Compound & Symmetry & Theory & Volume per atom [Å³ per atom] \\
\hline
SrFeAuP & P4/nmm & r2SCAN & 20.5 \\
Cs$_{2}$Na$_{2}$BaF$_{7}$ & C2/m & r2SCAN & 18.2 \\
CoNiZn4 & Cmmm & r2SCAN & 14.6 \\
NaAgCdSe$_{2}$ & P3m1 & r2SCAN+rVV10 & 23.5 \\
CsRb$_{5}$Cl$_{6}$ & C2/m & r2SCAN+rVV10 & 36.1 \\
CeSmHo$_{2}$N$_{4}$ & P2/m & r2SCAN & 15.2 \\
La$_{2}$SnAs & Cmcm & r2SCAN+rVV10 & 30.8 \\
Mg6IrZn5 & P2/m & r2SCAN & 16.7 \\
Ag2CuPTe4 & I-4 & r2SCAN+rVV10 & 28.2 \\
Sc$_{2}$AuZn & Pmmn & r2SCAN & 18.8 \\
Sc$_{2}$Zn$_{2}$Ga & Cmmm & r2SCAN & 17.7 \\
Ni$_{5}$Si$_{2}$ & C2/c & r2SCAN & 10.9 \\
Ba$_{2}$EuMoO$_{6}$ & Fm$\bar{3}$m & r2SCAN & 15.4 \\
Sc$_{4}$BiSbSe$_{2}$ & P2/m & r2SCAN & 23.2 \\
CoIr$_{6}$Pt & C2/m & r2SCAN & 14.0 \\
CoIr$_{5}$ & C2/m & r2SCAN & 13.8 \\
MnZnGe & I4/mmm & r2SCAN & 15.4 \\
MoNi4Ru & Cmcm & r2SCAN & 11.7 \\
Ba$_{2}$YGeTe$_{5}$ & Cmc2$_{1}$ & r2SCAN+rVV10 & 35.7 \\
ordered Sr$_{1.5}$Ca$_{0.5}$Zn & P4mm & r2SCAN & 35.4 \\
Sr(BrO$_{3}$)$_{2}$ & Cc & r2SCAN & 15.9 \\
V2Ga2Al7 & C2/m & r2SCAN & 15.5 \\
RbNa$_{3}$Ag$_{2}$Sb$_{2}$ & Pm & r2SCAN+rVV10 & 28.8 \\
Ba$_{6}$Pd$_{2}$Zn & P$\bar{3}$1m & r2SCAN & 47.6 \\
La$_{2}$MgAs$_{2}$ & P4/mbm & r2SCAN+rVV10 & 25.8 \\
Sr$_{2}$Ca$_{3}$Au$_{4}$ & P2$_{1}$/c & r2SCAN & 27.9 \\
Tl$_{3}$PmSe$_{3}$ & P2$_{1}$/m & r2SCAN+rVV10 & 32.5 \\
CaGeF$_{6}$ & R$\bar{3}$ & r2SCAN & 14.3 \\
Ba$_{3}$P & Cmcm & r2SCAN+rVV10 & 42.4 \\
LiIrTl$_{2}$H$_{6}$ & P$\bar{3}$m1 & r2SCAN & 13.4 \\
LiPu$_{3}$Cl$_{8}$ & R$\bar{3}$m & r2SCAN+rVV10 & 25.5 \\
La$_{4}$AsTeSe$_{2}$ & P2/m & r2SCAN+rVV10 & 29.9 \\